Computed values

[r²SCAN+rVV10] BaLa2O4 [Fd-3m], face: (1 0 0): E_surf of the energetically most favourable (100) termination = 0.86 J/m²